DFT results

MgZnTe2 (P-4m2), +1.6% biaxial strain in the (110) plane by DFT-PBE => hole conductivity effective mass (directional harmonic mean) 0.279 m₀, elastic strain energy 2.150 meV atom⁻¹, mean in-plane stress (negative in compression) 0.696 GPa
Gd3WC7 (Cmcm) by PBE+U => unit cell dimension a 3.792 Å, cell parameter along the b axis 18.19 Å, c lattice constant 8.062 Å
Ba2ZrSnO6 (Fm-3m) by DFT-PBE => lowest optical phonon frequency at Γ (imaginary shown as negative) 41.55 1/cm
Hf3CN2 (Cmmm) by PET-OMat-S (machine-learned potential) => isotropic aggregate V_S 3.504 km s⁻¹, Debye temperature from elastic constants 505.4 K